## Cs2MgCl4 (100) surface (I4/mmm, no. 139), 10.1 Å thick
MS-PBEl results
electron affinity: 0.97 eV

## Tl2PdHgCl6 (010) surface (C2/m, no. 12), 10.2 Å thick
HSE12s results
electron affinity: 4.28 eV